Simulation summary

Task: estimate the PBEsol result for the Mn-Fe-Al compound MnFe2Al3 (No. 65) (at p = 2 GPa).
Answer: maximum first-shell Mn–neighbour separation r_max 2.906 angstrom and ΔV/V -1.128 %

Q: What does PBEsol give for Mg3MnO4 (magnesium manganese oxide) (No. 47) (+0.8% isotropic strain within the (010) plane)?
A: The maximum first-shell Mn–neighbour separation r_max is 2.200 angstrom and the lattice strain perpendicular to the (010) planes is -0.624 %.

Q: What does PBEsol give for the Mn-Fe-Al compound MnFe3Al2 (No. 65) (at p = 6 GPa)?
A: The maximum first-shell Mn–neighbour separation r_max is 2.422 angstrom and the ΔV/V is -2.679 %.

Q: What does r2SCAN give for Mn6B2Si (Immm) (-2.4% biaxial strain in the (100) plane)?
A: The maximum first-shell Mn–neighbour separation r_max is 2.671 angstrom and the lattice strain perpendicular to the (100) planes is 1.982 %.